DFT results

- SbF<sub>3</sub>(OH)<sub>2</sub>²⁻ (aq), distorted tetragonal pyramidal, singlet: ωB97M-V/SMD//B3LYP-D4 with no outer waters lowest Wiberg bond order from Sb to F 0.31, highest Wiberg bond order from Sb to F 0.37, lowest Wiberg bond order from Sb to hydroxide 0.52, highest Wiberg bond order from Sb to hydroxide 0.62
- reaction 3 Mo(C6H6)2(g) + 1/3 Si3H8(g) → Mo3Si(s) + 6 C6H6(g) + 4/3 H2(g): rev-vdW-DF2 (remark: this method missed its lab check, putting depositions too far uphill) electronic reaction energy -5.99 eV, reaction free energy with each gas at 1 bar (200 °C) -8.77 eV, reaction free energy with each gas at 1 bar (300 °C) -9.34 eV, reaction free energy with each gas at 1 bar (400 °C) -9.90 eV